Calculated properties

We ran HSE06 on trigonal Ca₂I₃Br [P-3m1] and found that its calculated layer band gap is 5.12 eV.
When Cr3SeBr7 [P3m1] is calculated with HSE06, the calculated layer band gap is 2.62 eV.